crystal, case, method, remark, core-level N 1s binding-energy shift (relative to N bonded to 2 H and N in gaseous N2H4) [eV], initial-state part of the N 1s shift (relative to N bonded to 2 H and N in gaseous N2H4) [eV], final-state (screening) part of the N 1s shift (relative to N bonded to 2 H and N in gaseous N2H4) [eV]
α-cristobalite SiO2(101) with 2.4 OSiMe3 and 2.4 OH per nm², "N atom (in a molecule with no bond to the surface; bonded to 2 H and N) of intact adsorbed N2H4, coverage 0.61 per nm²", r2SCAN ΔSCF on r2SCAN+rVV10 geometries, not checked against measurements; one of several forms of this termination, -1.29, -0.01, -1.28